DFT results

indium chromium sulfide In2CrS4 (space group Imma); r²SCAN (remark: may be too low, without LO-TO splitting); highest phonon frequency 357 cm-1
ordered W0.5Mo0.5 (space group Fd-3m); r²SCAN; vibrational free energy (50 K) 34 meV/atom; vibrational free energy (100 K) 31 meV/atom; vibrational free energy (200 K) 16 meV/atom; vibrational free energy (298 K) -10 meV/atom; vibrational free energy (600 K) -134 meV/atom; vibrational free energy (1000 K) -356 meV/atom
AgIn5Se4S4 (space group P-42m), at 300 K; r²SCAN+rVV10; median speed (heat carriers along the worst direction) 1.4 km/s; median lifetime (heat carriers along the worst direction) 44 ps
AlMoO(PO4)2 (space group P4/ncc); r²SCAN+U and HSE06; static dielectric constant 5.7